Relaxed structures from a DFT study of the reaction Al(CH3)2Cl* → Al(CH3)2* + Cl* on Al-terminated Al3Ti(110) precovered with 15.0 F per nm²

They can include metastable forms and reference structures, such as a clean host or a free molecule. Learned potentials proposed many of the starting structures, and made any amorphous part.

A slab (Al66F21Ti18), relaxed in rev-vdW-DF2 with the first 48 atoms held:
105
Lattice="10.842 0 0 -2.7105 12.9145 0 0 0 27.5" pbc="T T F"
Al 1.355 2.152 6
Al 4.066 2.152 6
Al 6.776 2.152 6
Al 9.487 2.152 6
Al -1.355 6.457 6
Al 1.355 6.457 6
Al 4.066 6.457 6
Al 6.776 6.457 6
Al -1.355 10.762 6
Al 1.355 10.762 6
Al 4.066 10.762 6
Al 6.776 10.762 6
Al 0 0 7.355
Ti 2.711 0 7.355
Al 5.421 0 7.355
Ti 8.132 0 7.355
Ti 0 4.305 7.355
Al 2.71 4.305 7.355
Ti 5.421 4.305 7.355
Al 8.132 4.305 7.355
Al 0 8.61 7.355
Ti 2.711 8.61 7.355
Al 5.421 8.61 7.355
Ti 8.131 8.61 7.355
Al 1.355 2.152 8.71
Al 4.066 2.152 8.71
Al 6.776 2.152 8.71
Al 9.487 2.152 8.71
Al -1.355 6.457 8.71
Al 1.355 6.457 8.71
Al 4.066 6.457 8.71
Al 6.776 6.457 8.71
Al -1.355 10.762 8.71
Al 1.355 10.762 8.71
Al 4.066 10.762 8.71
Al 6.776 10.762 8.71
Ti 0 0 10.066
Al 2.711 0 10.066
Ti 5.421 0 10.066
Al 8.132 0 10.066
Al 0 4.305 10.066
Ti 2.71 4.305 10.066
Al 5.421 4.305 10.066
Ti 8.132 4.305 10.066
Ti 0 8.61 10.066
Al 2.711 8.61 10.066
Ti 5.421 8.61 10.066
Al 8.131 8.61 10.066
Al 4.1 2.149 11.441
Al 1.37 2.214 11.379
Al 6.796 2.153 11.413
Al 1.324 6.489 11.39
Al 9.46 6.473 11.431
Al 1.286 10.724 11.36
Al 9.458 2.197 11.495
Al 6.725 6.446 11.498
Al 4.048 6.472 11.519
Al 4.064 10.752 11.514
Al 6.768 10.787 11.469
Al -1.418 10.78 11.614
Ti 2.678 0.037 12.692
Ti 8.166 0.012 12.681
Al 0.064 0.322 12.744
Ti 5.398 4.207 12.682
Ti -0.073 4.36 12.707
Ti 2.641 8.67 12.743
Al 2.603 12.775 12.703
Al 8.082 4.346 12.79
Al 2.714 4.506 12.812
Ti 8.065 8.519 12.79
Al 5.355 8.591 12.812
Al 0.002 8.721 12.758
F 6.542 0.468 14.11
Al 1.089 6.555 14.134
Al 1.278 10.859 14.143
Al 6.59 10.648 14.224
F 2.921 1.533 14.278
Al 6.404 2.347 14.256
F 0.687 3.241 14.46
F 8.459 7.538 14.512
F 6.184 12.403 14.52
Al -1.21 11.659 14.727
Al 9.512 2.893 14.775
Al 9.166 5.857 14.843
Al 3.585 7.312 14.831
Al 3.646 9.896 14.932
Al 3.975 3.24 15.032
Al 5.966 5.278 14.966
Al 1.354 1.671 15.178
F 8.1 10.847 15.289
F 7.895 2.278 15.355
F -0.211 6.661 15.54
F 5.17 6.805 15.54
F 5.291 10.373 15.525
F -0.047 10.548 15.533
F 5.171 1.976 15.62
F 2.371 6.202 15.562
F 2.562 11.133 15.618
F 10.465 1.734 15.845
F 7.529 5.648 15.806
F 9.599 4.295 15.908
F 1.569 0.097 16.043
F 2.497 2.808 16.132
F 4.803 4.422 16.207
F 3.518 8.593 16.198
